DFT results

[revTPSS] NiAg2Al3 [P4/mmm], under biaxial strain of -0.75% in the (001) plane: near-Fermi-level density of states (DOS, window half-width ≈ 0.2 eV) = 0.298 states/eV per atom
[DFT (PBEsol)] GePbC2 [P3m1]: near-Fermi-level density of states (DOS, window half-width ≈ 0.2 eV) = 0.266 states/eV per atom, ⟨vF⟩ = 5.345 10⁵ m/s